Simulation summary

DFT (PBEsol) predicts that Y2PdMn3Ga4 (P-4m2) has a cell volume per atom of 17 Å³ per atom.
DFT (PBEsol) gives cesium scandium manganese iodide (CsScMnI$_{6}$) (P312) (+1.5% biaxial strain in the (0001) plane) a cell volume per atom of 46 Å³ per atom.